First-principles data

formula & space group & case & functional & remark & result & measured \\
\hline
wurtzite GaN doped with Hf (12.5% of cation sites), charge-compensated by cation vacancies (4.17% of cation sites) & - & no applied stress, one SQS realization with cell contents Ga40Hf6N48 & r2SCAN+rVV10 & not checked against measurements & lattice constant a 3.236 Å; lattice constant c 5.156 Å & - \\
zinc blende Al0.75Sc0.25N with Gd on 16.7% of the cation sites & - & stress-free, one quasi-random Al28Sc12Gd8N48 cell & DFT-LDA & not checked against measurements & lattice constant a 4.601 Å & - \\
scandium-doped AlN, hexagonal BN-like polymorph with planarity enforced, 41.7% cation-site doping & - & pinned to the wurtzite polymorph's (0001) surface mesh, biaxial in-plane strain of +1%, cation disorder from a single Al28Sc20N48 SQS & DFT (PBEsol) & not checked against measurements & lattice constant a 3.351 Å; lattice constant c 4.414 Å & - \\
GaN:Hf with compensating cation vacancies, layered hexagonal with the layers fixed flat, cation-site fractions 18.8% Hf and 6.25% vacant & - & no applied stress, one SQS realization with cell contents Ga36Hf9N48 & r2SCAN+rVV10 & not checked against measurements & lattice constant a 3.386 Å; lattice constant c 4.642 Å & - \\
La-substituted Al0.75Sc0.25N in the zinc blende structure, with a La cation site fraction of 4.17% & - & no applied stress, one SQS realization with cell contents Al34Sc12La2N48 & r2SCAN meta-GGA & not checked against measurements & lattice constant a 4.545 Å & - \\
polar orthorhombic (Pca21) Hf0.5Zr0.5O2 with Mg on 3.12% of the cation sites and compensating vacancies on 1.56% of the O sites & - & (001) film at -1% biaxial strain, one quasi-random Zr16Hf15MgO63 cell & DFT (PBEsol) & not checked against measurements & lattice constant a 5.181 Å; lattice constant b 4.983 Å; lattice constant c 5.101 Å & - \\
B-substituted wurtzite Al0.67Sc0.33N (8.33% cation-site substitution) & - & (0001) thin film under +3% biaxial strain, one quasirandom Al28Sc16B4N48 supercell & r2SCAN+rVV10 & not checked against measurements & lattice constant a 3.342 Å; lattice constant c 4.713 Å & - \\
wurtzite-phase GaN & - & (0001) film, biaxial in-plane strain of +3% & r2SCAN+rVV10 & not checked against measurements & lattice constant a 3.272 Å; lattice constant c 5.100 Å & - \\
nickelphosphide (Ni3P) & - & - & r2SCAN meta-GGA & - & lattice constant a 8.868 Å; lattice constant c 4.326 Å & a = 8.952, c = 4.388 Å \\
rutile TiO2 codoped with 1 Sc_Ti and 1 Ta_Ti per 8 f.u. & - & lowest-energy configuration found, relaxed to zero stress, space group P1, parent rutile axes with a ≤ b & DFT (PBEsol) & not checked against measurements; functionals give different space groups & lattice constant a 4.643 Å; lattice constant b 4.643 Å; lattice constant c 2.988 Å; volume per formula unit 32.20 Å³; largest deviation of a cell angle from 90° 0.8 degrees & - \\
Sb-substituted wurtzite AlN (4.17% cation-site substitution) & - & no applied stress, one SQS realization with cell contents Al46Sb2N48 & DFT-LDA & not checked against measurements & lattice constant a 3.103 Å; lattice constant c 5.014 Å & - \\
wurtzite Al0.67Sc0.33N with Zn on 4.17% of the cation sites and O on 4.17% of the anion sites & - & stress-free, one quasi-random Al30Sc16Zn2N46O2 cell & DFT-LDA & not checked against measurements & lattice constant a 3.260 Å; lattice constant c 4.873 Å & - \\
D022 Al3V & - & TiAl3 prototype, Pearson symbol tI8 & DFT (PBEsol) & - & lattice constant a 3.7378 Å; lattice constant c 8.2453 Å & a = 3.78, c = 8.33 Å (D0_22) \\
wurtzite Al0.67Sc0.33N doped with Si (12.5% of cation sites), charge-compensated by cation vacancies (4.17% of cation sites) & - & no applied stress, one SQS realization with cell contents Al24Sc16Si6N48 & HSE06 hybrid DFT & not checked against measurements & lattice constant a 3.246 Å; lattice constant c 4.986 Å & - \\
Be and Ge co-doped wurtzite GaN (8.33% and 8.33% of cation sites, respectively) & - & no applied stress, one SQS realization with cell contents Ga40Be4Ge4N48 & r2SCAN meta-GGA & not checked against measurements & lattice constant a 3.152 Å; lattice constant c 5.134 Å & - \\
wurtzite Al0.75Sc0.25N doped with Zr (12.5% of cation sites), charge-compensated by cation vacancies (4.17% of cation sites) & - & no applied stress, one SQS realization with cell contents Al28Sc12Zr6N48 & HSE06 hybrid DFT & not checked against measurements & lattice constant a 3.336 Å; lattice constant c 4.847 Å & - \\
La-substituted Al0.67Sc0.33N in the zinc blende structure, with a La cation site fraction of 2.08% & - & no applied stress, one SQS realization with cell contents Al31Sc16LaN48 & DFT (PBEsol) & not checked against measurements & lattice constant a 4.556 Å & - \\
LaMgCu2 & P6_3/mmc, #194 & - & r2SCAN meta-GGA & - & lattice constant a 4.550 Å; lattice constant c 9.321 Å & a = 4.67, c = 8.873 Å (ZrPt2Al type) \\
perovskite SrTiO3 with 1 Hf for Ti in 4 formula units & - & (001) film at -2% biaxial strain, space group P4, pseudocubic axes a ≤ b & DFT-LDA & not checked against measurements; for one orientation of the dopants & lattice constant a 3.825 Å; lattice constant b 3.825 Å; lattice constant c 3.995 Å; volume per formula unit 58.44 Å³; mean bond angle at the anions that join octahedra 166.8 degrees & - \\
BaAl2Si2 & I4/mmm, #139 & - & r2SCAN meta-GGA & - & lattice constant a 4.144 Å; lattice constant c 13.417 Å & - \\
Pca2_1 ZrO2:Al with 6.25% Al on the cation sublattice and 1.56% compensating plus 3.12% uncompensated V_O on the O sublattice & - & no applied stress, one SQS realization with cell contents Zr30Al2O61 & DFT-LDA & not checked against measurements & lattice constant a 5.182 Å; lattice constant b 4.991 Å; lattice constant c 4.994 Å & - \\
Ruddlesden-Popper Sr3Ti2O7 with 2 Al for Ti and 1 O vacancy in 2 formula units & - & lowest arrangement found, stress-free, space group Cmmm, the ideal Ruddlesden-Popper cell's axes a ≤ b & DFT (PBEsol) & not checked against measurements & lattice constant a 3.808 Å; lattice constant b 3.808 Å; lattice constant c 20.254 Å; volume per formula unit 146.88 Å³; mean bond angle at the anions that join octahedra 167.7 degrees & - \\
Ca and Hf co-doped wurtzite GaN (16.7% and 16.7% of cation sites, respectively) & - & (0001) thin film under -2% biaxial strain, one quasirandom Ga32Ca8Hf8N48 supercell & r2SCAN+rVV10 & not checked against measurements & lattice constant a 3.281 Å; lattice constant c 5.390 Å & - \\
B1-phase AlN with Sc occupying 20.8% of cation sites & - & no applied stress, one SQS realization with cell contents Al38Sc10N48 & DFT (PBEsol) & - & lattice constant a 4.151 Å & - \\
Lu-substituted GaN in the zinc blende structure, with a Lu cation site fraction of 4.17% & - & no applied stress, one SQS realization with cell contents Ga46Lu2N48 & DFT (PBEsol) & not checked against measurements & lattice constant a 4.523 Å & - \\
Gd-substituted polar orthorhombic ZrO2 with Gd on 6.25% of cation sites and 1.56% of the O sites vacant to compensate it & - & no applied stress, one SQS realization with cell contents Zr30Gd2O63 & r2SCAN meta-GGA & not checked against measurements & lattice constant a 5.292 Å; lattice constant b 5.099 Å; lattice constant c 5.137 Å & - \\
Ga-substituted wurtzite Al0.75Sc0.25N (16.7% cation-site substitution) & - & (0001) thin film under +2% biaxial strain, one quasirandom Al28Sc12Ga8N48 supercell & r2SCAN+rVV10 & not checked against measurements & lattice constant a 3.292 Å; lattice constant c 4.948 Å & - \\
Er-substituted polar orthorhombic HfO2 with Er on 6.25% of cation sites and 1.56% of the O sites vacant to compensate it & - & (111) thin film under +2% biaxial strain, one quasirandom Hf30Er2O63 supercell & r2SCAN+rVV10 & not checked against measurements & lattice constant a 5.286 Å; lattice constant b 5.076 Å; lattice constant c 5.105 Å & - \\
Dy-substituted wurtzite GaN (16.7% cation-site substitution) & - & no applied stress, one SQS realization with cell contents Ga40Dy8N48 & DFT-LDA & not checked against measurements & lattice constant a 3.256 Å; lattice constant c 5.210 Å & - \\
Mg-doped zincblende GaN (12.5% cation substitution) with charge-compensating vacancies on 4.17% of the N sites & - & no applied stress, one SQS realization with cell contents Ga42Mg6N46 & r2SCAN+rVV10 & not checked against measurements & lattice constant a 4.533 Å & - \\
ZrTi2O & Cmmm, #65 & lattice parameters ordered b > a > c & DFT (PBEsol) & - & lattice constant a 4.609 Å; lattice constant b 8.334 Å; lattice constant c 3.002 Å & - \\
wurtzite GaN with Sc on 8.33% of the cation sites & - & (0001) film at 0% biaxial strain, one quasi-random Ga44Sc4N48 cell & r2SCAN+rVV10 & not checked against measurements & lattice constant a 3.205 Å; lattice constant c 5.188 Å & - \\